Calculated properties

the reaction CH2C* → CHC* + H* on Ru(10-15) by RPBE//rev-vdW-DF2 => forward barrier Ea,fwd, referenced to the adsorbed reactant 0.29 eV
dissociation of adsorbed CH3C(CH3)N into adsorbed CH3C(CH2)N and H on Mo(110) by rev-vdW-DF2 (remark: this method missed its lab check) => forward barrier Ea,fwd, referenced to the adsorbed reactant 0.54 eV